Simulation summary

Al3In2NAs4 (Imm2)
functional: DFT (r2SCAN)
cell volume per atom: 21.9 Å^3/atom

HfSnSe2Te2 (C2/m)
functional: r2SCAN+D3(BJ)
remark: doubtful: it relaxed to a cell whose proportions differ from the given one's by over 8%
ΔEf: -0.74 eV/atom

HfTiN2O (I4mm)
functional: DFT-PBEsol
wavenumber of the lowest-lying optical phonon at the Brillouin zone centre (negative if imaginary): 174.4 cm^-1
mean electronic dielectric constant ε∞: 7.435
mean long-wavelength refractive index: 2.727

Al5 Ga1 N5 Sb1 (#146)
functional: DFT (r2SCAN)
cell volume per atom: 12.8 Å^3/atom